Computed values

zinc-blende GaAs (F-43m, no. 216), As–Be defect pair (As_Ga–Be_Ga), charge 0, spin 1/2, about Cs symmetry, nucleus: Ga with 4 As at 2.45 to 2.46 Å, 14.16 Å from the atom with the most spin by HSE06 hybrid DFT → site spin magnetisation (Voronoi-cell integration) 0.005 electrons, s contribution to the site's PAW-sphere spin magnetisation 0.002 electrons, p contribution to the site's PAW-sphere spin magnetisation 0.002 electrons
monoclinic HfO2 (P21/c), Nb on Hf's site next to a vacancy of O, charge 0, spin 1/2, on the O site with 4 Hf at a mean 2.20 Å, about C1 symmetry, nucleus: Hf with 7 O at 2.04 to 2.26 Å, 3.32 Å from the atom with the most spin by DD-PBE0 on HSE06 geometries → site spin magnetisation (Voronoi-cell integration) 0.002 electrons
alpha-Ge, C–vacancy pair (C_Ge–V_Ge), at the measured lattice, charge -3, spin 1/2, about Cs symmetry, nucleus: Ge with 1 C at 1.99 Å and 3 Ge at 2.49 to 2.51 Å, 1.99 Å from the atom with the most spin, mean of 3 alike by r²SCAN on HSE06 geometries → site spin magnetisation (Voronoi-cell integration) -0.016 electrons
sapphire (Al2O3), Ca substitutional on Al, charge 0, spin 1/2, about C1 symmetry, nucleus: Al with 6 O at 1.84 to 2.00 Å, 1.87 Å from the atom with the most spin by DD-PBE0 on HSE06 geometries → site spin magnetisation (Voronoi-cell integration) -0.002 electrons
zinc-blende SiGe, Ag substitutional on Si, an ordered alloy, charge +1, spin 1, about Cs symmetry, nucleus: Si with 4 Ge at 2.40 Å, 10.05 Å from the atom with the most spin, mean of 2 alike by HSE06 hybrid DFT → site spin magnetisation (Voronoi-cell integration) 0.016 electrons, s contribution to the site's PAW-sphere spin magnetisation 0.001 electrons, p contribution to the site's PAW-sphere spin magnetisation 0.007 electrons, d contribution to the site's PAW-sphere spin magnetisation 0.001 electrons
cubic diamond (C), B–Mg defect pair (B_C–Mg_C), charge 0, spin 1/2, about Cs symmetry, nucleus: C with 3 C at 1.48 to 1.50 Å and 1 Mg at 1.87 Å, 2.92 Å from the atom with the most spin, mean of 2 alike by r²SCAN on HSE06 geometries → site spin magnetisation (Voronoi-cell integration) 0.090 electrons
HfZrO4 (Pc, no. 7), Y–H defect pair (Y_Hf–H_i), polar orthorhombic phase, Hf and Zr in alternate (001) planes, charge -1, spin 1/2, about C1 symmetry, nucleus: Hf with 7 O at 2.06 to 2.20 Å, 3.38 Å from the atom with the most spin by PBEsol on HSE06 geometries (remark: this charge is never the stable one) → site spin magnetisation (Voronoi-cell integration) 0.050 electrons
antiferrodistortive SrTiO3, Ir substitutional on Ti, charge 0, spin 1/2, about C1 symmetry, nucleus: Ir with 6 O at 1.95 to 2.01 Å, part of the defect and with the most spin by PBEsol on HSE06 geometries (remark: some of the distortion may be the host's own) → site spin magnetisation (Voronoi-cell integration) 0.527 electrons
monoclinic ZrO2, Ga–Nb defect pair (Ga_Zr–Nb_Zr), charge -1, spin 1/2, about C1 symmetry, nucleus: Zr with 7 O at 2.06 to 2.27 Å, 3.43 Å from the atom with the most spin by HSE06 hybrid DFT → site spin magnetisation (Voronoi-cell integration) 0.006 electrons, s contribution to the site's PAW-sphere spin magnetisation 0.002 electrons, d contribution to the site's PAW-sphere spin magnetisation 0.005 electrons
Si-I, Te–O defect pair (Te_Si–O_i), charge +1, spin 1/2, about Cs symmetry, nucleus: Si with 3 Si at 2.33 to 2.34 Å and 1 Te at 2.58 Å, 4.44 Å from the atom with the most spin by DD-PBE0 on HSE06 geometries (remark: probably depends on the cell's size) → site spin magnetisation (Voronoi-cell integration) 0.063 electrons
zinc-blende GaP (F-43m, no. 216), Ru substitutional on Ga, charge -1, spin 1, about C3v symmetry, nucleus: P with 1 Ru at 2.30 Å and 3 Ga at 2.33 to 2.37 Å, 2.3 Å from the atom with the most spin, mean of 3 alike by r²SCAN on HSE06 geometries (remark: the ground state is unsure) → site spin magnetisation (Voronoi-cell integration) 0.126 electrons
zinc-blende InP (F-43m, no. 216), vacancy–H defect pair (V_P–H_i), charge +1, spin 1/2, about Cs symmetry, nucleus: In with 3 P at 2.56 to 2.60 Å, with the most spin by HSE06 hybrid DFT (remark: this charge is never the stable one) → site spin magnetisation (Voronoi-cell integration) 0.411 electrons, s contribution to the site's PAW-sphere spin magnetisation 0.108 electrons, p contribution to the site's PAW-sphere spin magnetisation 0.208 electrons, d contribution to the site's PAW-sphere spin magnetisation 0.001 electrons